Computed values

HSE06 ΔSCF on r²SCAN+rVV10 geometries gives a surface Hf atom (bonded to 6 O, and to F of the adsorbate; 1.6 Å below the adsorbate-free surface's top heavy atom) beside reacted WF6 (split into F5H2NW (with NH2 from the slab, on Hf and O) and F (on Hf)) on amino-functionalized (001) facet of monoclinic-phase HfO<sub>2</sub>, carrying 3.8 NH<sub>2</sub> bridges and 3.8 OH bridges per nm² (coverage 0.95 × 10¹⁴ cm⁻²) (remark: its lab check passed, but had no case like this; the surface is metastable, as it has a lower form; other products may be lower; less sure for a transition metal in a compound) a Hf 4f7/2 core-level shift with respect to the substrate line of 0.47 eV.
DD-PBE0 on HSE06 geometries gives Y<sub>Ge</sub>-H<sub>i</sub> in alpha-quartz GeO<sub>2</sub> (charge +1, spin 1/2, about C1 symmetry, nucleus: Ge with 4 O at 1.72 to 1.79 Å, 1.79 Å from the atom with the most spin) (remark: a lower, rearranged state exists) an e²qQ/h of ⁷³Ge of 17.2 MHz and a ∫(ρ↑ − ρ↓) dV over the atom's Voronoi cell of -0.007 electrons.
harmonic transition-state theory on r²SCAN+rVV10//rev-vdW-DF2 gives the reaction Al(CH3)Cl2* → Al(CH3)Cl* + Cl* on Al/Ru-terminated RuAl(110) (remark: the same calculation in rev-vdW-DF2 missed its lab check on barriers; the slab's lower magnetic state isn't used) a lg(k<sub>fwd</sub>/s⁻¹) at 200 °C of 11.9, a lg(k<sub>fwd</sub>/s⁻¹) at 300 °C of 12.0, a lg(k<sub>fwd</sub>/s⁻¹) at 400 °C of 12.1, a log10 of the reverse reaction rate per site in s⁻¹ at unit coverages and 300 °C of 11.3 and a log10 of the reactive sticking probability at 300 °C of 0.0.
optB86b-vdW gives a 6-layer stack of WS2 in AbA BcB CaC BcB CaC AbA stacking (sites lettered from the bottom, anions in capitals) (remark: not checked against measurements) a VB edge position relative to E<sub>vac</sub> on the upper side of -5.393 eV and an E<sub>CBM</sub> − E<sub>vac</sub> (top side) of -4.314 eV.
r²SCAN gives germanium at the coincidence-lattice interface of copper (111) with the oxygen-terminated (0001) face of α-quartz SiO<sub>2</sub> (area per solute 0.66 nm², supercell with 4:1 surface cells, rotation angle 0°, in-plane strains in SiO<sub>2</sub> of 2.8% and 2.8%) (remark: not checked against measurements; an idealized interface, with no sites tried inside the SiO2) an impurity segregation energy from substitutional solution in bulk copper, energetically most favourable site (negative if bound) of -0.30 eV.
ωB97X-D3(BJ) gives the reactant complex of the gas-phase ligand exchange RuF5 + SiH(CH3)3 → RuHF4 + SiF(CH3)3 (quartet) a Si–F distance (bond formed in the reaction) of 3.01 Å and a Mayer bond order of the Si–F bond formed in the reaction of 0.00.
DD-RSH-CAM gives interstitial Li in MgAl2O4 spinel [Fd-3m] (remark: a lower state may be missing; this method missed its lab check) a highest stable charge state of 1 e and a lower limit of the stable charge states of 0.00 e.
HSE gives Li<sub>Al</sub>-Sc<sub>Al</sub> in wurtzite AlN (charge 0, spin 1, about Cs symmetry, nucleus: Sc with 5 N at 2.02 to 2.88 Å, part of the defect, 4.42 Å from the atom with the most spin) (remark: transition-metal guests' couplings missed their lab check) an isotropic ⁴⁵Sc hyperfine coupling constant A<sub>iso</sub> of 1.42 MHz and an anisotropic hyperfine constant b of ⁴⁵Sc (A∥ = a + 2b) of 1.87 MHz.
r²SCAN+rVV10 gives an N dangling bond (backed by two Si) near the interface of Si3N4 on GaN(1-100) (3.4 Å into the amorphous Si3N4 from interface 2, total charge 0, reaction: N• + H2 → N-H + H) (remark: one path at one site in one model; the released atom ends up bonded, not free; more than one step, with one saddle converged; not checked against measurements) an apparent activation energy relative to the separated neutral dangling bond and gas-phase H<sub>2</sub> of 0.43 eV.
r²SCAN+rVV10 gives SiMe3(NMe2) adsorbed on diamond(111), with one H on each top C atom (molecular adsorption, coverage 1.14 nm⁻²) (remark: not checked against measurements) a binding energy to the surface (negative if bound) of -0.51 eV.
dielectric-dependent r²SCAN hybrid on r²SCAN geometries gives interstitial sodium at an a-type threading edge dislocation (TED) in GaN [P6<sub>3</sub>mc, No. 186] (Burgers vector 1/3⟨11-20⟩, line along [0001], glide plane (1-100), core structure: 8 ring, one defect per 10.4 Å of line) (remark: the same calculation in r2SCAN missed its lab check in Si; the clean core has a lower form, which was corrected for; the core shifts or is rebuilt, so it depends on the defects' spacing) a dislocation binding energy of the defect with charge +1, positive if attractive of 3.93 eV.
DD-PBE0 on HSE06 geometries predicts that Tc<sub>Sn</sub> in cassiterite (SnO<sub>2</sub>) (charge +1, spin 1, about C2h symmetry, nucleus: Sn with 6 O at 2.05 to 2.13 Å, 3.74 Å from the atom with the most spin, mean of 2 alike) (remark: the isotropic part lacks core polarization) has an isotropic ¹¹⁹Sn hyperfine coupling constant A<sub>iso</sub> of -42.7 MHz and an axial component b of the tin-119 hyperfine tensor (A∥ = A<sub>iso</sub> + 2b) of -2.60 MHz.
LAK on r²SCAN geometries predicts that an O atom (bonded to 1 In, 1 Ga and 1 Zn; 3.57 Å from the defect) at interstitial H (charge +1; as a hydroxyl; nearest metals In at 2.5 Å, Zn at 2.5 Å, Zn at 2.8 Å, In at 2.9 Å and In at 3.0 Å) in amorphous indium gallium zinc oxide with an atomic ratio of In:Ga:Zn = 3:2:1 (remark: such values missed their lab check; a learned potential made the glass) has a nuclear quadrupole coupling constant C_Q of ¹⁷O of 5.47 MHz.
rev-vdW-DF2 predicts that the reaction MoCp2Cl2* → MoCpCl2* + (Cp)* on Mo(110) precovered with 9.1 CO per nm² (in-plane cell area 1.75 nm²) (remark: this method missed its lab check on clean surfaces' barriers; an adsorbed state may be short-lived; the barrier may be far too high, as the path may not begin at the reactant's lowest pose; no saddle, and the path may rise further) has a barrier along the proposed path, relative to the adsorbed reactant of 1.22 eV.
RPBE ΔSCF on r²SCAN+rVV10 geometries gives a C atom (bonded to H and 2 C, and to Ta of the surface; one of 2 alike) of intact adsorbed thiophene on bare cubic TaN(100), distorted (coverage 0.65 per nm²) (remark: not checked against measurements; the thin slab distorts; the surface is metastable, as it has a lower form; the slab is probably too thin, so it may be 0.4 eV off) a core-level C 1s binding-energy shift (relative to C bonded to H and 2 C in gaseous thiophene, after adding the adsorbate-free surface's work function) of -2.44 eV.
LAK on r²SCAN geometries gives an In atom (bonded to 5 O; 2.72 Å from the defect) at two interstitial H from a split H2 (charge 0; as one H on metal and a hydroxyl; the metals nearest to either H are Zn at 1.6 Å, Zn at 2.4 Å, Zn at 2.5 Å, In at 2.6 Å and In at 2.7 Å) in amorphous In-Zn mixed oxide with a molar In-to-Zn ratio of 1:5 (remark: such values missed their lab check, which had only other elements; a learned potential made the glass; includes a lasting rearrangement of the glass) a QCC C_Q for In-115 of -146 MHz.
transition-state theory on HSE06-D3(BJ)//r²SCAN+rVV10 predicts that the reaction O-V(NMe2)3* + H2O → O-V(NMe2)2(OH)* + HNMe2 (co-reactant's ligand exchange; following O-H* + V(NMe2)4 → O-V(NMe2)3* + HNMe2; the grafted V is bonded to one O of the surface) on α-cristobalite SiO2(101) with 4.9 single silanols per nm² (1.63 nm² cell) (remark: r2SCAN+rVV10 missed its lab check on barriers; the products lie above the transition state; the reference surface isn't in its lowest form; the reference surface relaxed to a lower form) has a log10 of the reaction rate per free site in s⁻¹ from the gas at 1 Torr and 100 °C of 2.7, a log10 of the reaction rate per free site in s⁻¹ from the gas at 1 Torr and 200 °C of 2.3, a log10 of the reaction rate per free site in s⁻¹ from the gas at 1 Torr and 300 °C of 2.1, a log10 of the reaction rate per free site in s⁻¹ from the gas at 1 Torr and 400 °C of 1.9, a log10 of the rate constant in s⁻¹ from the adsorbed state at 100 °C of 7.7 and a log10 of the rate constant in s⁻¹ from the adsorbed state at 200 °C of 8.6.
r²SCAN predicts that a Zn atom (bonded to 4 O; 3.28 Å from the defect) at interstitial H (charge +1; as a hydroxyl; nearest metals Ga at 2.3 Å, Zn at 2.6 Å, Zn at 2.6 Å, Ga at 3.1 Å and Zn at 3.1 Å) in amorphous Ga-Zn oxide (Ga:Zn = 2:1) (remark: such values missed their lab check; a learned potential made the glass) has a nuclear quadrupole coupling constant C_Q of ⁶⁷Zn of 22.1 MHz and a η<sub>Q</sub> of 0.87.
r²SCAN+rVV10 with HSE06 band edges predicts that Ga<sub>Sb</sub> in BiSbTe<sub>3</sub> [P2/m, No. 10] (ordered alloy) (remark: a further charge may be stable; a charge may not be stable; this method missed its lab check) has a highest stable charge state of 0.00 e.
r²SCAN+rVV10 on rev-vdW-DF2 geometries predicts that an ordered monolayer of C6H6O (R-OH → RO* + ½ H2, R = phenyl) on clean TiN(100) (coverage 3.2 molecules nm⁻², 2 per surface cell) (remark: this kind of calculation missed its lab check; such changes were mostly too negative; a ring has leant over, and binds through its carbons) has a work function shift ΔΦ on coating of 1.08 eV.
DFT-LDA predicts that a bilayer of BiTeBr (Te-Bi-Br from the bottom) in AbC BcA stacking (sites labeled bottom to top, uppercase for anions and lowercase for cations) (remark: not checked against measurements) has a computed E<sub>gap</sub> of 1.0 eV.
r²SCAN+rVV10 on r²SCAN geometries gives Zn interstitial in a-GeO<sub>2</sub> (charge 0 e, most stable site in each amorphous cell, cell-averaged) (remark: not checked against measurements; a learned potential made the glass) a solution energy with respect to elemental bulk Zn of -0.51 eV and a solution energy relative to an isolated Zn atom of -2.19 eV.
harmonic transition-state theory on r²SCAN+rVV10//rev-vdW-DF2 gives the reaction HCOOH* → HCO* + OH* on Ru(0001) precovered with 1.3 dmpd per nm² (1.59 nm² cell, dmpd: 2,4-dimethylpentadienyl) (remark: the same calculation in rev-vdW-DF2 missed its lab check on clean surfaces' barriers) a lg(k<sub>fwd</sub>/s⁻¹) at 200 °C of 10.7, a lg(k<sub>fwd</sub>/s⁻¹) at 300 °C of 11.0 and a lg(k<sub>fwd</sub>/s⁻¹) at 400 °C of 11.2.
harmonic transition-state theory on r²SCAN+rVV10//rev-vdW-DF2 predicts that the reaction AlH(CH3)2* → AlH(CH3)* + CH3* on Al/Ni-terminated NiAl(110) precovered with 22.4 Ni per nm² (0.94 nm² cell) (remark: the same calculation in rev-vdW-DF2 missed its lab check on clean surfaces' barriers; the surface itself rearranges; may include the slab's own magnetism) has a log10 of the reactive sticking probability at 300 °C of 0.0.
PBEsol at r²SCAN's lattice gives Li<sub>Mg</sub>-H<sub>i</sub> in B1 MgO (charge 0, Cs symmetry, local vibrational mode: the 2nd highest of 2, a bend or wag of H across its bond to O) a mode frequency (harmonic) of 1304 cm⁻¹.
r²SCAN predicts that O<sub>Se</sub>-O<sub>Se</sub> in 2H-WSe<sub>2</sub> [P6<sub>3</sub>/mmc, No. 194] (2H polytype, at the measured lattice, charge 0, D3h symmetry, local vibrational mode: the 4th highest of 4, shared by the defect's O and O, 2-fold degenerate) has a fraction of the mode's kinetic energy on one of the two O atoms of the defect of 0.50 and a fractional contribution to the mode's kinetic energy from the defect's other oxygen atom of 0.48.
r²SCAN gives Ti on Si's site next to a vacancy of N in beta-Si3N4 [P63/m] (on the N site with 3 Si neighbours at a mean 1.73 Å, net spin 0 μB at charge +1 and 1 μB at charge 0) a mass-weighted lattice relaxation ΔQ between the +1 and 0 charge states of 1.48 amu^½ Å and a maximum displacement of any atom between the q = +1 and q = 0 geometries of 0.16 Å.
HSE predicts that an O vacancy with added F near the interface of amorphous Al2O3 on amorphous SiO2 (1.7 Å into the amorphous SiO2 from interface 1) (remark: one site in one model; includes a wider rearrangement of the stack; this method missed its lab check) has a thermodynamic transition level ε(+1/-1) relative to the valence band maximum of amorphous Al<sub>2</sub>O<sub>3</sub> of 4.67 eV.
HSE06 on r²SCAN geometries gives an O atom (bonded to 1 In and 2 Ga; 2.43 Å from the defect) at interstitial H (charge -1; as a hydroxyl; nearest metals Ga at 2.4 Å, In at 2.7 Å, In at 2.8 Å, Ga at 3.0 Å and Ga at 3.1 Å) in amorphous In-Ga mixed oxide with a molar In-to-Ga ratio of 1:1 (remark: such values missed their lab check; a learned potential made the glass; it may ionize in a larger cell; metals trap two of the electrons, and in HSE06 such forms are almost never as stable as charge +1) a nuclear quadrupole coupling constant C_Q of ¹⁷O of 4.38 MHz.
RPBE at r²SCAN's lattice gives F on C's site next to vanadium (V, which isn't a vacancy) on Si's site in 4H-SiC [P63mc] (4H polytype, charge -1, Cs symmetry, atom: the defect's F, with 1 Si and 1 V as neighbours) a highest single-atom vibrational wavenumber with all other atoms frozen of 674 cm⁻¹.
RPBE on rescaled r²SCAN geometries predicts that O trapped at a vacancy of Nb in NbB2 [P6/mmm] (O next to 2 B) (remark: not checked against measurements; the real crystal is probably full of vacancies, unlike this ideal one) has a vacancy trapping energy of interstitial oxygen neglecting zero-point energy (positive when trapping is favorable) of 1.34 eV and a vacancy trap binding energy for the oxygen interstitial (attraction positive, r2SCAN ZPVE included) of 1.35 eV.
HSE06 ΔSCF on r²SCAN+rVV10 geometries gives a C atom (in C2H6ClSi; bonded to 3 H and Si; C-Si 1.88 Å) of reacted SiMe2Cl2 (split into C2H6ClSi (on O) and Cl (on Al)) on bare α-Al2O3(0001) (coverage 0.73 per nm²) (remark: its lab check passed, but had no case like this; other products may be lower) a C 1s binding energy (referenced to the vacuum level of the adsorbate-free surface, calibrated to one measured line) of 289.56 eV.